Computed values

## In$_3$GaP$_4$ in I-43m
r2SCAN results
formation energy: 0.13 eV atom⁻¹

## Ba$_3$HfTi$_2$O$_9$ in P4/mmm
PBEsol results
formation energy: -3.28 eV atom⁻¹

## In$_2$AsSb in P4mm, started as P4mm
PBE+rVV10L results
formation energy: 0.00 eV atom⁻¹

## Zr5SiN8 in I-4
r2SCAN results
remark: doubtful: it includes the strain energy of another functional's geometry
formation energy: -1.56 eV atom⁻¹